Relaxed structures from a DFT study of an As vacancy near the interface of Al2O3 on In-terminated InAs(001)

They can include metastable forms and reference structures, such as a clean host or a free molecule. Learned potentials proposed many of the starting structures, and made any amorphous part.

A periodic cell (Al62As39H2In48O104, charge +2, net moment 1 μB), relaxed in r2SCAN:
255
Lattice="12.2171 0 0 0 12.2171 0 -0.1269 -0.2775 28.9809" pbc="T T T"
In 3.275 5.444 0.002
In 2.674 0.186 0.31
In 6.299 8.728 0.497
In 11.938 9.025 0.531
In 6.153 3.014 0.606
In 8.936 6.12 0.579
In 9.23 11.807 0.638
As 1.366 4.187 1.445
As 4.427 7.313 1.66
As 1.446 10.589 1.795
As 10.717 1.348 1.887
As 4.397 1.49 1.861
As 7.395 10.578 2.011
As 10.608 7.415 2.11
As 7.524 4.579 2.158
In 2.982 8.966 3.235
In 0.051 5.793 3.274
In 9.134 2.921 3.399
In 2.838 2.998 3.35
In 5.873 6.034 3.529
In 9.016 9.016 3.474
In -0.005 12.072 3.463
In 5.884 12.149 3.456
As 1.467 7.447 4.832
As 7.529 1.416 4.914
As 10.677 4.417 4.931
As 4.418 10.501 4.904
As 10.59 10.567 4.944
As 1.456 1.424 4.989
As 4.372 4.44 4.986
As 7.476 7.516 5.025
In 12.112 8.96 6.408
In 5.996 2.93 6.478
In 12.108 2.902 6.534
In 9.064 5.922 6.46
In 2.917 6.012 6.524
In 5.962 9.059 6.527
In 2.965 12.061 6.49
In 9.033 12.084 6.474
As 4.507 1.372 8.032
As 10.529 1.404 8.032
As 1.389 4.472 8.043
As 10.555 7.486 7.995
As 1.394 10.525 7.962
As 7.498 10.588 8.036
As 7.535 4.412 8.056
As 4.472 7.501 8.062
In 2.969 2.949 9.521
In 12.079 12.063 9.497
In 6.026 5.975 9.608
In 12.033 5.951 9.584
In 8.995 9.002 9.551
In 2.928 9.055 9.552
In 6.015 12.091 9.649
In 9.005 2.85 9.668
As 1.374 1.441 10.993
As 1.397 7.495 11.03
As 10.556 10.552 11.015
As 4.495 4.406 11.114
As 4.433 10.567 11.114
As 10.486 4.464 11.169
As 7.462 7.556 11.172
As 7.574 1.267 11.315
In 2.859 -0.077 12.54
In 12.074 9.012 12.528
In 12.08 2.907 12.597
In 2.962 6.03 12.571
In 6.039 2.932 12.722
In 9.014 6.063 12.746
In 5.838 8.998 12.769
In 9.2 11.92 12.854
H 6.765 10.085 13.831
As 1.428 4.446 14.049
As 1.207 10.767 14.009
As 4.386 1.396 14.209
As 10.541 7.677 14.182
As 10.678 1.404 14.262
As 7.381 4.579 14.301
As 4.376 7.406 14.258
In 9.258 9.994 15.048
In 2.887 9.352 15.33
In 8.802 2.736 15.497
In 0.021 6.04 15.535
In 3.182 3.291 15.617
In 5.655 -0.102 15.944
In 11.977 12.024 15.969
O 7.286 1.336 16.164
O 4.728 10.161 16.163
In 6.043 5.869 16.335
O 11.099 10.113 16.277
O 6.809 7.926 16.544
O 4.146 4.822 16.662
O 10.783 5.47 16.768
O 1.622 6.653 16.901
Al 5.293 8.716 17.051
O 8.326 10.235 17.097
O 1.5 0.005 17.201
O 2.42 2.582 17.432
O 1.887 9.482 17.37
O 9.327 2.959 17.506
O 7.871 5.344 17.506
Al 9.471 6.194 17.547
O 4.42 7.271 17.503
O 9.518 7.984 17.611
O 11.606 1.358 17.692
Al 3.189 5.984 17.692
Al 7.819 8.634 17.82
Al 10.778 9.261 17.772
Al 7.288 1.393 17.929
Al 1.095 1.526 18.027
Al 1.338 7.973 18.032
O 6.019 0.145 18.099
Al 1.987 10.98 18.324
O 6.005 9.559 18.466
Al 8.791 11.153 18.531
O 8.767 0.656 18.552
Al 8.41 3.97 18.632
Al 10.261 1.935 18.728
O 6.917 2.91 18.758
O 11.997 8.418 18.782
O 10.492 10.704 18.774
O 3.55 11.167 18.921
O 2.605 4.82 19.025
Al 5.223 11.099 19.001
Al 2.918 3.09 19.073
O 9.565 5.582 19.267
O 2.372 7.316 19.269
O 7.507 7.641 19.327
O 5.502 5.117 19.406
O 1.67 1.945 19.701
O 11.749 3.39 19.717
O 8.133 10.11 19.798
O 0.875 11.43 19.777
Al 6.262 6.519 19.944
O 9.303 3.077 20
Al 5.846 3.543 20.033
O 4.314 2.596 20.059
O 0.033 6.107 20.136
Al 11.308 11.471 20.123
Al 10.952 4.846 20.214
O 10.744 0.918 20.301
Al 6.59 9.11 20.255
Al 1.774 5.632 20.4
O 5.213 7.872 20.357
Al 11.636 7.772 20.474
Al 3.492 7.853 20.505
Al 8.972 6.57 20.732
O 5.625 10.666 20.738
O 9.886 8.08 20.801
Al 0.561 2.718 21.015
O 2.964 9.372 21.196
Al 1.65 -0.1 21.293
O 7.381 6.089 21.263
Al 9.977 2.174 21.371
Al 8.981 9.705 21.358
O 3.401 -0.009 21.532
O 1.506 4.192 21.531
O 2.993 6.456 21.463
O 10.649 10.479 21.461
O 5.974 1.024 21.613
Al 4.257 1.584 21.594
O 6.713 3.559 21.577
O 10.107 5.476 21.677
O 0.312 8.217 21.872
O 7.401 8.802 21.93
Al 4.112 10.551 21.902
O 1.004 1.302 22.071
O 8.325 11.188 22.237
O 11.318 2.795 22.337
O 0.869 10.906 22.346
Al 6.62 11.692 22.256
Al 1.655 9.303 22.449
O 8.769 1.686 22.508
Al 7.034 2.135 22.601
Al 7.028 5.143 22.72
O 3.871 2.625 22.899
O 5.215 5.139 22.944
Al 3.952 6.377 22.928
Al 11.466 10.763 23.034
O 4.803 7.878 23.083
O 5.382 10.852 23.143
Al 1.362 4.566 23.297
O 0.008 5.639 23.402
Al 6.508 8.138 23.377
Al 8.974 0.134 23.494
O 10.866 0.201 23.45
Al -0.009 1.589 23.526
O 8.493 4.432 23.463
Al 10.317 5.208 23.497
O 3.024 10.359 23.555
Al 0.001 7.476 23.746
O 7.13 0.498 23.786
O 1.78 8.202 23.791
Al 4.773 3.7 23.885
O 2.751 5.515 23.999
O 7.168 6.598 23.979
O 6.375 2.854 24.146
O 11.544 9.375 24.105
O 0.96 3.108 24.208
O 10.367 6.877 24.21
Al 4.274 11.274 24.414
O 8.938 11.262 24.948
O 4.511 0.652 25.014
Al 8.35 3.612 25.043
Al 2.678 9.145 25.022
O 6.552 9.051 24.962
O 0.709 0.838 25.155
O 10.126 4.096 25.159
Al 6.49 1.247 25.325
O 4.506 4.525 25.501
O 0.319 7.509 25.633
Al 7.472 10.429 25.558
Al 3.344 5.899 25.676
O 3.575 7.7 25.709
O 8.192 1.981 25.827
Al 1.305 2.429 25.805
Al 7.309 6.385 25.775
O 4.204 10.125 25.759
Al 11.988 9.281 25.859
Al 10.439 6.945 25.966
O 1.445 10.115 25.97
O 7.275 4.597 26.111
Al 5.191 8.397 26.187
O 6.442 11.712 26.227
O 11.397 10.936 26.36
Al 0.713 11.76 26.377
O 8.747 7.081 26.485
Al 4.096 1.38 26.578
O 2.784 2.408 26.619
O 5.858 6.849 26.595
Al 9.71 11.12 26.577
O 5.639 2.238 26.655
Al 5.668 4.037 26.738
Al 10.921 4.006 26.725
O 10.697 8.482 26.859
O 0.196 3.111 26.956
O 2.254 5.637 27.034
O 11.36 5.701 26.962
O 8.395 9.943 26.958
Al 0.716 6.583 27.123
Al 5.085 10.961 27.104
Al 8.719 1.781 27.553
O 4.018 -0.028 27.708
O 9.48 0.193 27.697
O 5.474 9.381 27.725
O 10.063 2.895 27.811
Al 9.095 8.545 27.757
O 0.967 0.365 27.95
H 9.109 5.001 28.117
O 5.005 4.25 28.365
O 0.892 7.577 28.494
O 7.536 1.655 28.794
In 11.92 2.056 28.758
O 8.022 7.727 28.944
O 10.031 9.738 28.939

A periodic cell (Al62As39H2In48O104, charge +1), relaxed in r2SCAN:
255
Lattice="12.2171 0 0 0 12.2171 0 -0.1269 -0.2775 28.9809" pbc="T T T"
In 3.275 5.455 0.013
In 2.671 0.188 0.318
In 6.305 8.735 0.508
In 6.152 3.024 0.623
In 8.944 6.123 0.589
In 11.942 9.036 0.551
In 9.245 11.802 0.653
As 1.369 4.194 1.449
As 4.435 7.318 1.668
As 1.453 10.593 1.808
As 10.728 1.353 1.887
As 4.402 1.485 1.863
As 7.407 10.579 2.02
As 10.614 7.42 2.117
As 7.534 4.583 2.166
In 2.991 8.968 3.249
In 0.054 5.8 3.287
In 9.142 2.922 3.408
In 2.846 2.995 3.353
In 5.882 6.034 3.539
In 9.024 9.018 3.491
In 0.001 12.079 3.475
In 5.891 12.147 3.463
As 1.478 7.448 4.843
As 7.539 1.412 4.919
As 10.686 4.416 4.939
As 4.432 10.497 4.914
As 1.47 1.423 4.997
As 4.384 4.433 4.99
As 7.488 7.512 5.035
As 10.603 10.565 4.955
In 12.125 8.961 6.416
In 6.007 2.925 6.479
In 12.121 2.901 6.532
In 9.077 5.921 6.466
In 2.935 6.01 6.522
In 5.976 9.053 6.533
In 2.976 12.057 6.49
In 9.044 12.083 6.477
As 4.523 1.363 8.04
As 10.548 1.398 8.034
As 1.41 4.466 8.044
As 10.572 7.481 8.006
As 1.418 10.516 7.973
As 7.516 10.58 8.042
As 7.548 4.407 8.059
As 4.487 7.494 8.071
In 2.985 2.942 9.514
In 9.014 9.002 9.55
In 12.099 12.058 9.484
In 12.06 5.945 9.574
In 6.042 5.968 9.601
In 2.949 9.047 9.557
In 6.028 12.076 9.643
In 9.023 2.844 9.655
As 1.397 1.428 10.997
As 1.421 7.482 11.041
As 10.581 10.552 11.017
As 4.51 4.399 11.117
As 4.468 10.545 11.136
As 10.516 4.451 11.159
As 7.486 7.542 11.171
As 7.589 1.258 11.304
In 2.878 -0.098 12.53
In 12.09 9.004 12.517
In 12.105 2.898 12.586
In 2.977 6.015 12.573
In 6.055 2.913 12.697
In 9.055 6.055 12.714
In 5.869 8.968 12.777
In 9.228 11.938 12.832
H 6.812 9.998 13.885
As 1.228 10.749 14.012
As 1.435 4.442 14.059
As 4.409 1.381 14.204
As 10.541 7.685 14.177
As 10.704 1.404 14.267
As 7.437 4.543 14.26
As 4.398 7.378 14.277
In 9.242 10.018 15.028
In 2.896 9.326 15.33
In 8.828 2.717 15.506
In 0.01 6.045 15.525
In 3.208 3.281 15.599
In 5.67 -0.115 15.951
In 11.998 12.009 15.951
O 7.296 1.336 16.178
In 6.087 5.849 16.213
O 4.72 10.16 16.186
O 11.08 10.118 16.269
O 4.18 4.842 16.625
O 6.748 7.897 16.585
O 10.787 5.478 16.778
O 1.608 6.645 16.91
Al 5.243 8.707 17.09
O 8.301 10.235 17.099
O 1.521 0.01 17.193
O 2.447 2.597 17.428
O 1.864 9.48 17.375
O 9.346 2.969 17.519
O 7.869 5.335 17.47
Al 9.459 6.195 17.534
Al 3.186 5.965 17.632
O 4.28 7.351 17.576
O 9.483 7.984 17.596
O 11.628 1.361 17.689
Al 7.787 8.634 17.823
Al 10.75 9.259 17.757
Al 7.295 1.391 17.942
Al 1.118 1.533 18.009
Al 1.316 7.97 18.037
O 6.021 0.145 18.112
Al 1.986 10.977 18.319
O 6.001 9.557 18.48
Al 8.778 11.157 18.529
O 8.772 0.662 18.565
Al 8.404 3.981 18.623
Al 10.309 1.974 18.736
O 6.924 2.911 18.767
O 11.955 8.402 18.762
O 10.479 10.701 18.768
O 3.546 11.157 18.93
O 2.609 4.851 19.003
Al 5.219 11.1 19.009
Al 2.922 3.116 19.074
O 9.529 5.585 19.259
O 7.499 7.641 19.343
O 5.502 5.113 19.411
O 2.233 7.349 19.37
O 1.674 1.963 19.688
O 11.728 3.372 19.684
O 8.123 10.117 19.804
O 0.869 11.435 19.77
O 9.311 3.112 20.019
Al 5.85 3.544 20.039
Al 6.243 6.522 19.951
O 4.312 2.605 20.064
O -0.018 6.077 20.136
Al 11.299 11.475 20.109
Al 10.899 4.815 20.212
O 10.744 0.924 20.302
Al 6.581 9.112 20.266
Al 1.751 5.672 20.375
O 5.197 7.877 20.364
Al 11.622 7.755 20.458
Al 3.47 7.852 20.499
Al 8.947 6.581 20.724
O 5.621 10.672 20.747
O 9.874 8.083 20.802
Al 0.554 2.724 20.993
O 2.965 9.375 21.206
Al 1.645 -0.101 21.287
O 7.361 6.096 21.273
Al 9.965 2.168 21.374
Al 8.978 9.708 21.357
O 3.395 -0.005 21.534
O 1.492 4.203 21.504
O 3.009 6.439 21.459
O 10.644 10.488 21.453
O 5.966 1.025 21.622
Al 4.25 1.589 21.596
O 6.711 3.557 21.584
O 10.073 5.477 21.675
O 0.298 8.209 21.86
O 7.395 8.805 21.936
Al 4.105 10.555 21.911
O 0.995 1.306 22.054
O 8.321 11.187 22.246
O 11.312 2.804 22.322
O 0.866 10.907 22.34
Al 6.615 11.691 22.26
Al 1.64 9.297 22.434
O 8.761 1.682 22.512
Al 7.027 2.135 22.61
Al 7.024 5.141 22.725
O 3.857 2.63 22.9
Al 3.954 6.373 22.926
O 5.215 5.134 22.954
Al 11.46 10.77 23.025
O 4.803 7.874 23.098
O 5.379 10.852 23.149
Al 1.357 4.572 23.274
O 10.861 0.207 23.444
O -0.001 5.641 23.39
Al 6.507 8.136 23.384
Al 8.969 0.131 23.503
Al -0.011 1.596 23.513
O 8.483 4.425 23.47
Al 10.305 5.212 23.488
O 3.021 10.366 23.56
Al -0.01 7.478 23.735
O 7.127 0.496 23.793
O 1.772 8.205 23.781
Al 4.763 3.698 23.893
O 2.745 5.514 23.995
O 7.169 6.597 23.984
O 11.539 9.381 24.093
O 6.36 2.847 24.151
O 0.956 3.113 24.191
O 10.359 6.88 24.201
Al 4.272 11.274 24.421
O 4.506 0.654 25.014
Al 2.671 9.148 25.014
O 6.55 9.054 24.965
O 8.937 11.262 24.959
O 0.705 0.845 25.144
Al 8.35 3.615 25.054
O 10.124 4.103 25.161
Al 6.484 1.249 25.33
O 4.499 4.527 25.506
O 0.311 7.514 25.621
Al 7.467 10.432 25.563
Al 3.335 5.902 25.674
O 3.565 7.703 25.707
O 8.189 1.982 25.828
Al 1.3 2.437 25.792
Al 7.302 6.383 25.78
Al 11.982 9.289 25.848
O 4.2 10.124 25.763
Al 10.433 6.949 25.956
O 1.44 10.121 25.959
O 7.266 4.596 26.116
Al 5.182 8.4 26.19
O 6.435 11.714 26.23
O 11.395 10.946 26.353
Al 0.711 11.768 26.372
O 8.743 7.074 26.484
Al 4.089 1.38 26.578
O 2.781 2.414 26.6
O 5.849 6.851 26.592
Al 9.708 11.108 26.594
O 5.631 2.239 26.656
Al 5.659 4.035 26.744
Al 10.921 4.013 26.727
O 10.679 8.496 26.828
O 0.198 3.121 26.947
O 2.247 5.646 27.035
O 11.357 5.71 26.957
O 8.38 9.941 26.966
Al 0.711 6.595 27.116
Al 5.08 10.961 27.111
Al 8.72 1.781 27.558
O 4.009 -0.027 27.705
O 9.469 0.189 27.703
O 5.468 9.381 27.731
O 10.068 2.892 27.806
Al 9.093 8.543 27.753
O 0.971 0.372 27.942
H 9.126 5.007 28.125
O 5 4.252 28.369
O 0.88 7.61 28.47
O 7.527 1.676 28.787
In 11.934 2.071 28.764
O 8.025 7.726 28.941
O 10.043 9.746 28.917

A periodic cell (Al62As39H2In48O104, net moment 1 μB), relaxed in r2SCAN:
255
Lattice="12.2171 0 0 0 12.2171 0 -0.1269 -0.2775 28.9809" pbc="T T T"
In 3.303 5.47 0.025
O 10.135 10.051 0.026
In 2.728 0.223 0.32
In 6.298 8.777 0.533
In 11.943 9.036 0.509
In 6.17 3.053 0.637
In 8.921 6.164 0.581
In 9.23 11.862 0.648
As 1.35 4.247 1.437
As 4.401 7.372 1.651
As 1.428 10.638 1.768
As 10.687 1.411 1.902
As 4.388 1.556 1.874
As 7.363 10.664 1.996
As 10.587 7.465 2.1
As 7.503 4.648 2.174
In 2.933 9.017 3.228
In 2.791 3.049 3.341
In 0.015 5.844 3.27
In 9.103 2.99 3.421
In 8.99 9.096 3.431
In 12.179 12.114 3.444
In 5.837 -0.025 3.465
In 5.828 6.097 3.525
As 1.41 7.513 4.821
As 7.478 1.471 4.896
As 10.625 4.511 4.938
As 4.348 10.562 4.901
As 10.547 10.627 4.921
As 1.385 1.493 4.961
As 4.303 4.512 4.958
As 7.414 7.634 4.969
In 5.908 2.98 6.418
In 9.003 6.081 6.402
In 12.047 9.021 6.394
In 8.984 12.146 6.444
In 12.041 2.967 6.516
In 2.845 6.074 6.504
In 5.904 9.133 6.514
In 2.858 12.12 6.457
As 7.436 4.551 7.895
As 4.371 1.459 7.963
As 10.473 1.455 7.998
As 1.291 4.566 8.026
As 4.379 7.59 8.031
As 10.463 7.617 8.007
As 1.297 10.593 7.957
As 7.439 10.668 8.017
In 5.882 -0.041 9.532
In 2.825 3.001 9.492
In 8.936 3.05 9.455
In 5.92 6.018 9.503
In 2.831 9.124 9.535
In 11.988 12.115 9.514
In 11.924 6.043 9.561
In 8.955 9.179 9.604
As 1.244 1.502 10.998
As 7.303 1.648 10.972
As 4.338 4.523 11.031
As 1.214 7.648 11.029
As 10.432 4.46 11.097
As 7.448 7.52 11.053
As 4.37 10.644 11.068
As 10.367 10.833 11.179
In 2.826 0.053 12.493
In 2.712 6.02 12.47
In 5.815 8.949 12.544
In 8.875 5.937 12.645
In 11.97 9.248 12.572
In 8.808 0.35 12.676
In 11.736 2.721 12.707
In 5.842 3.074 12.674
As 7.378 10.64 13.878
As 1.335 4.29 13.963
As 10.73 7.352 13.967
As 4.171 7.516 14.044
As 1.191 10.917 14.036
As 4.365 1.39 14.178
As 7.352 4.519 14.325
H 9.807 8.059 14.926
In 8.747 2.264 15.077
In 2.779 9.397 15.395
In 9.446 10.63 15.443
In 3.104 3.202 15.567
In 0.12 5.861 15.585
In 5.771 11.846 15.634
In 5.628 6.038 15.798
O 7.168 1.2 15.979
In 11.829 11.896 16.044
O 4.62 10.061 16.174
O 11.31 9.696 16.289
O 6.737 7.858 16.448
O 3.998 4.81 16.554
O 11.05 5.214 16.945
O 1.612 6.648 16.944
Al 5.289 8.703 17.092
O 9.078 2.578 17.177
O 8.395 9.978 17.236
O 1.352 -0.031 17.279
O 2.396 2.53 17.428
O 4.384 7.233 17.35
O 9.666 7.749 17.496
O 1.918 9.478 17.47
O 11.553 1.502 17.621
Al 7.972 8.271 17.6
Al 7.212 1.24 17.728
O 8.173 5.26 17.726
Al 3.178 5.959 17.699
Al 9.763 5.981 17.726
Al 10.831 9.079 17.816
O 5.964 0.013 17.923
Al 1.022 1.543 18.03
Al 1.385 7.952 18.102
Al 8.292 3.66 18.333
O 8.667 0.446 18.421
Al 1.959 10.995 18.391
Al 10.045 1.685 18.523
O 5.836 9.536 18.533
O 6.781 2.734 18.618
Al 8.781 10.966 18.611
O 10.521 10.584 18.773
O 12.055 8.349 18.902
O 2.649 4.771 19.047
Al 5.161 11.112 18.973
O 3.487 11.301 19.023
Al 2.926 3.031 19.059
O 2.529 7.283 19.246
O 7.536 7.674 19.221
O 5.557 5.071 19.403
O 10.017 5.919 19.464
O 1.592 2.012 19.706
O 9.25 2.935 19.675
Al 6.404 6.457 19.864
O 8.127 10.126 19.947
O 0.872 11.398 19.861
Al 5.878 3.478 19.976
O 4.31 2.563 20.076
O 11.622 3.385 20.135
Al 11.301 11.425 20.123
O 10.703 0.855 20.157
Al 6.62 9.094 20.196
O 0.279 6.152 20.331
Al 11.175 4.996 20.401
O 5.325 7.775 20.392
Al 1.952 5.579 20.484
Al 3.61 7.835 20.509
Al 11.695 7.771 20.583
O 5.642 10.682 20.744
Al 9.134 6.561 20.87
O 9.945 8.115 20.986
Al 10.148 2.29 21.161
Al 0.658 2.714 21.174
O 7.509 6.074 21.222
O 3.047 9.336 21.233
Al 1.691 -0.155 21.356
O 6.783 3.554 21.514
O 3.106 6.464 21.499
Al 8.994 9.684 21.451
O 10.681 10.491 21.505
O 3.442 -0.014 21.606
O 6.031 1.035 21.598
Al 4.311 1.575 21.622
O 1.637 4.173 21.635
O 10.223 5.466 21.832
O 7.415 8.778 21.948
Al 4.186 10.553 21.914
O 0.351 8.239 21.986
O 1.095 1.263 22.142
Al 6.676 11.699 22.224
O 8.889 1.691 22.311
O 8.364 11.158 22.316
O 0.936 10.866 22.426
Al 7.16 2.145 22.539
O 11.369 2.696 22.465
Al 1.748 9.279 22.509
Al 7.11 5.133 22.678
O 3.959 2.629 22.928
O 5.308 5.139 22.94
Al 4.054 6.377 22.959
Al 11.518 10.724 23.07
O 4.854 7.888 23.172
O 5.454 10.889 23.165
Al 9.07 0.188 23.427
Al 1.454 4.574 23.39
Al 6.567 8.137 23.391
O 10.944 0.161 23.496
O 8.549 4.423 23.471
O 0.093 5.634 23.517
Al 0.036 1.543 23.583
Al 10.394 5.189 23.619
O 3.098 10.34 23.586
O 7.238 0.587 23.741
Al 0.055 7.485 23.824
Al 4.873 3.707 23.892
O 1.828 8.211 23.878
O 2.842 5.554 24.036
O 7.253 6.6 23.97
O 6.487 2.891 24.125
O 11.561 9.373 24.192
O 1.061 3.1 24.265
O 10.434 6.872 24.295
Al 4.331 11.294 24.421
O 8.99 11.344 24.939
O 4.561 0.677 25.014
Al 8.361 3.621 25.044
O 6.624 9.066 24.971
Al 2.733 9.171 25.083
O 0.753 0.836 25.212
O 10.152 4.113 25.209
Al 6.566 1.277 25.298
O 4.572 4.534 25.505
Al 7.545 10.461 25.522
Al 3.434 5.935 25.712
O 0.358 7.527 25.711
O 8.244 2.006 25.848
Al 7.373 6.405 25.769
O 3.62 7.739 25.788
O 4.264 10.158 25.777
Al 1.36 2.427 25.861
Al 12.027 9.293 25.932
Al 10.495 6.963 26.049
O 1.489 10.132 26.032
O 7.328 4.622 26.131
Al 5.259 8.424 26.19
O 6.506 11.738 26.193
O 11.433 10.943 26.436
Al 0.75 11.77 26.435
O 8.79 7.123 26.51
Al 4.165 1.398 26.586
O 5.701 2.266 26.631
O 5.897 6.852 26.558
Al 9.745 11.203 26.558
O 2.833 2.398 26.688
Al 10.957 4.016 26.767
Al 5.722 4.06 26.752
O 8.475 9.982 26.924
O 0.225 3.109 26.986
O 2.313 5.643 27.046
O 11.41 5.701 27.021
O 10.766 8.477 26.986
Al 5.166 10.99 27.105
Al 0.774 6.579 27.175
Al 8.745 1.828 27.579
O 4.102 -0.005 27.725
O 9.509 0.243 27.709
O 5.557 9.408 27.72
Al 9.115 8.6 27.795
O 10.087 2.935 27.86
O 1.002 0.394 27.99
H 9.093 5.031 28.128
O 5.037 4.274 28.368
O 0.949 7.548 28.566
O 7.544 1.696 28.802
In 11.95 2.092 28.812
O 8.006 7.771 28.942
